First-principles data

Ar2BiF6Sc [Fm-3m, No. 225]
functional: r²SCAN
magnetic moment: 0.0 μB per atom

Br6CdZr [P-31c, No. 163]
functional: r²SCAN+D4
density-of-states mass of the electrons: 2.73 mₑ
electrons' least distance to the next band, among the states near their edge: 0.00 eV
electron mass in the lightest direction: 1.62 mₑ
electron mass in the heaviest direction: 20.56 mₑ
electrons' distance to the next band at their edge: 0.05 eV
density-of-states mass of the holes: 12.12 mₑ